Q: What does ωB97M-V//ωB97X-D3(BJ) give for gaseous TaCl5 (name: tantalum pentachloride)?
A: The Ta 5d share of the extra electron's orbital in the relaxed anion is 67 %, the Cl 3p share of the extra electron's orbital in the relaxed anion is 25 %, the share of the extra electron's orbital in the relaxed anion that lies outside the free atoms' occupied shells is 7 % and the root-mean-square radius of the extra electron's orbital in the relaxed anion is 1.7 Å.

Task: estimate the LAK on r2SCAN geometries result for an In atom (neighbours O at 2.06, 2.19, 2.27, 2.38 and 2.54 Å; H at 1.75 Å; nearest metal Zn at 3.09 Å; 1.75 Å from the defect) at interstitial H (charge -1; as H on metal; nearest metals In at 1.8 Å, Zn at 2.0 Å, Zn at 2.5 Å, Ga at 3.2 Å and Zn at 3.2 Å) in a-InGaZnO₄ cooled at a rate of 270 × 10¹² K/s (remark: such values missed their lab check, which had only other elements; a learned potential made the glass; usually not the lowest form at this charge; includes a lasting rearrangement of the glass).
Answer: quadrupole coupling C_Q of ¹¹⁵In -480 MHz and field-gradient asymmetry η 0.20

Q: What does harmonic transition-state theory on r2SCAN+rVV10//rev-vdW-DF2 give for the C–H activation step C5H6(a) → C5H5(a) + H(a) on nickel (111) (remark: the same calculation in rev-vdW-DF2 missed its lab check on barriers)?
A: The log10 of the forward rate constant in s⁻¹ (200 °C) is 12.1, the log10 of the forward rate constant in s⁻¹ (300 °C) is 12.3, the log10 of the forward rate constant in s⁻¹ (400 °C) is 12.4, the log10 of the backward rate constant in s⁻¹ (300 °C, per site at unit coverages) is 4.9 and the log10 of the reaction probability per collision from the gas (300 °C) is 0.0.

Task: estimate the rev-vdW-DF2//r2SCAN+rVV10 result for MoCl5 adsorbed on a full inhibitor layer of acetic acid (bound by AcOH → C2H3O2* + ½ H2; 7.2 per nm²), less one molecule per cell, on clean Pt(111) surface (1.67 nm² cell) (remark: not checked against measurements; the adsorbed precursor is ionized, so this holds only at about one per cell).
Answer: molecular adsorption energy (negative if bound) -1.26 eV

Task: estimate the transition-state theory on rev-vdW-DF2//r2SCAN+rVV10 result for the reaction SiH2Cl* → SiH2* + Cl* (decomposition of an adsorbed fragment; the group's Cl moves to a surface Ge atom that is bonded to its site, and its Si atom bonds to a surface Ge atom that is bonded to its site) at neighbouring atoms of two dimers in one row (Ge-SiH2Cl and Ge-Cl) on otherwise clean germanium (001)-(2×1) surface (2.56 nm² cell) (remark: r2SCAN+rVV10 missed its lab check on barriers).
Answer: log10 of the rate constant of crossing the barrier in s⁻¹ (300 °C) 7.2, log10 of the rate constant of crossing the barrier in s⁻¹ (400 °C) 8.0 and log10 of the rate constant of crossing the barrier in s⁻¹ (500 °C) 8.6

Task: estimate the PBE0-D3(BJ) result for gaseous Pd(dmap)2 (dmap: 1-dimethylamino-2-propoxo).
Answer: dipole moment 0.55 D, HOMO energy -5.19 eV, theoretical HOMO-LUMO gap 4.83 eV, zero-point energy 910.6 kJ/mol, standard entropy at 298 K 551 J/(mol K) and harmonic wavenumber of the strongest infrared band 3015 cm-1

Q: What does r2SCAN+rVV10 give for gallium ad-atom on a free-standing GaTe sheet one layer thick (remark: not checked against measurements)?
A: The binding energy of the free neutral atom to the sheet (positive if bound) is 1.07 eV.

Task: estimate the PBE0-D3(BJ) result for the gas-phase reaction Si(NMe2)3(OAc) → Si(NMe2)3 + OAc (remark: not checked against measurements).
Answer: bond dissociation enthalpy at 298 K 490.1 kJ/mol and reaction entropy at 298 K and 1 bar 209 J/(mol K)

Task: estimate the r2SCAN+rVV10+SOC result for Mn on Hf's site in free-standing monolayer 1T-HfS2 (remark: such values missed their lab check).
Answer: transition level above valence band (0/-1) 0.97 eV, transition level below conduction band (0/-1) 0.59 eV, transition level relative to the vacuum level (0/-1) -5.67 eV, transition level above valence band (-1/-2) 1.60 eV, transition level below conduction band (-1/-2) -0.04 eV and transition level relative to the vacuum level (-1/-2) -5.04 eV

Q: What does r2SCAN+rVV10 give for Pca2₁ HfO₂ with 12.5% B on cation sites, compensated by vacancies on 3.12% of O sites (stress-free, one quasi-random Hf28B4O62 cell, uniform polarization reversal with oxygen crossing the cation planes, through Pbcm) (remark: this method missed its lab check; real films switch at far lower fields)?
A: The intrinsic coercive field from the path's steepest slope (forward) is 38.9 MV/cm and the intrinsic coercive field from the path's steepest slope (backward) is 44.9 MV/cm.

Q: What does transition-state theory on rev-vdW-DF2//r2SCAN+rVV10 give for the reaction Ru(PhEt)(Et-chd) → Ru(PhEt)* + Et-chd (Ru(PhEt)(Et-chd) = (1-ethyl-1,4-cyclohexadiene)(ethylbenzene)ruthenium) at a full inhibitor layer of bis(dimethylamino)dimethylsilane (bound by SiMe2(NMe2)2 + H* → SiC4H12N* + C2H7N; 2.1 per nm²) on OH-terminated amorphous SiO₂ (4.1 OH nm⁻²) (1.45 nm² cell, gas at 10 Pa) (remark: not checked against measurements; from a constrained structure, not a true saddle; one patch of a glass that a learned potential made; the slab has a lower form; the true top may be higher; with estimated vibrations)?
A: The Arrhenius activation energy of the reaction from the adsorbed state (250 °C) is 3.08 eV, the log10 of the rate constant of the reaction from the adsorbed state in s⁻¹ (250 °C) is -16.6 and the log10 of the reaction probability per collision (250 °C) is -29.2.

Task: estimate the transition-state theory on HSE06-D3(BJ)//r2SCAN+rVV10 result for the reaction Si-H* + Mo(PhEt)2 → Si-Mo(PhEt)(PhEt·H)* (Mo(PhEt)2 = bis(ethylbenzene)molybdenum) on 2×1-reconstructed Si(100) with both atoms of each dimer terminated by one H apiece (1.18 nm² cell, gas at 10 Pa) (remark: r2SCAN+rVV10 missed its lab check on sticking probabilities; a lower path may exist; crowded by its periodic images; the saddle may be that of another motion).
Answer: log10 of the reverse rate constant in s⁻¹ (250 °C) 6.7

Q: What does HSE06 on r2SCAN geometries give for a Zn atom (bonded to 4 O; 3.58 Å from the defect) at an O vacancy (charge 0; the missing O was bonded to 1 In, 1 Ga and 2 Zn; nearest metals Ga at 1.7 Å, In at 1.9 Å, Zn at 2.4 Å, Zn at 2.9 Å and Zn at 2.9 Å) in amorphous In-Ga-Zn-O (In:Ga:Zn = 3:1:2) (remark: such values missed their lab check; a learned potential made the glass; includes a lasting rearrangement of the glass)?
A: The quadrupole coupling C_Q of ⁶⁷Zn is 27.0 MHz.

Task: estimate the ωB97X-D3(BJ) result for gaseous HfCl2(OtBu)⁻ (singlet, anion of: (tert-butoxo)dichlorohafnium).
Answer: Hirshfeld charge on the Hf atom 0.04 e, Hirshfeld charge on each Cl atom -0.35 e and Hirshfeld charge on the tert-butoxo ligand -0.32 e

Task: estimate the r²SCAN result for wurtzite AlN with Sc on 33.3% of the cation sites ((0001) film at +3% biaxial strain, one quasi-random Al32Sc16N48 cell, lowest unconstrained path found for polarization reversal in 48 formula units) (remark: not checked against measurements).
Answer: switching barrier 41.0 meV per formula unit

Q: What does PBE0-D3(BJ) give for gaseous [LaCl3]2?
A: The shortest La-Cl distance (centre to ligand) is 2.559 Å, the longest La-Cl distance (centre to ligand) is 2.799 Å, the intrinsic atomic orbital charge on the central La is 1.12 e, the Bader charge on the central La is 2.10 e and the distance between the two central atoms is 4.277 Å.